Simulation summary

At the HSE06@PBE level, the (11-20) surface of Ga3P2As in P3m1 (5.8 Å film) shows a theoretical band gap of 0.9 eV.

At the DFT-PBE level, a (11-20) slab of Cd3S2Se in P3m1 (thickness t = 4.3 Å) shows a surface energy σ of 0.2 J m⁻².